DFT results

We ran r2SCAN molecular dynamics on the recoil ejection of Mo from the surface of initially bare Mo(110), then modified (added S: 1.2 per nm²) (kick along the outward normal to the Mo atom, which has 10 Mo-Mo and 1 Mo-S bonds to the surface and lies 1.66 Å below the highest atom, 0.84 nm² cell at 0 K, one trajectory after a recoil of 7.748 eV) and found that its magnetization integrated over the atomic spheres of the Mo at 146.1 fs is 4.45 μ_B, its magnetization integrated over the atomic spheres of the Mo at 192.81 fs is 4.52 μ_B and its magnetization integrated over the atomic spheres of the Mo at 252.26 fs is 4.55 μ_B.